Simulation summary

the yttrium gallium oxide Y4Ga2O in I4/mmm, tetragonal was studied in DFT-r2SCAN, where its formation enthalpy equals -1.32 eV atom⁻¹.

the lanthanum nickel silicide La2Ni2Si in Immm, orthorhombic was studied in DFT-r2SCAN, where its formation enthalpy equals -0.53 eV atom⁻¹.